hydroxylated bixbyite In2O3(111) surface with 3.4 bridging OH groups per nm², N atom (in C12H33HfN4; bonded to H, 2 C and Hf; donating an H bond to O) of reacted Hf(NEtMe)4 (turned into C12H33HfN4 (with H from the slab, on O)), 0.56 nm⁻² coverage by r2SCAN ΔSCF on r2SCAN+rVV10 geometries (remark: not checked against measurements; other products may be lower) -> N 1s binding energy shift vs. N bound to 2 C and Hf in gaseous TEMAH 1.31 eV, N 1s binding energy shift excluding final-state screening, with respect to N bonded to 2 C and Hf in gas-phase TEMAHf 1.80 eV, relaxation contribution to the N 1s chemical shift, referenced to N bonded to 2 C and one Hf in the free Hf(NEtMe)4 molecule -0.49 eV
aqueous cleavage of the Ga-O bond of Ga(OH)2(H2O)-OZn(OH)(H2O)2 (a cluster model of an oxide of In, Ga, Zn or Sn, such as IGZO or ITO) by HF with H3O⁺, explicit solvation by 3 extra waters, 1 molar etchant in preassociated form, bond from metal to entering group formed first by r2SCAN-D4/SMD//B3LYP-D4 (remark: this method missed its lab check; includes the metal's uptake of water; the metal may hold too few waters; forms with a further bridge, which can be much lower, were left out) -> relative Gibbs energy of the pre-reactive complex (25 °C, separated reactants as zero) -81.2 kJ mol⁻¹, free energy of the Ga–F bond-forming transition state TS1 relative to the isolated reactants at 25 °C -54.8 kJ mol⁻¹, free energy of the second transition state (Ga–O bond breaking and 2 hydrogen transfers) with respect to the isolated reactants at 25 °C -59.9 kJ mol⁻¹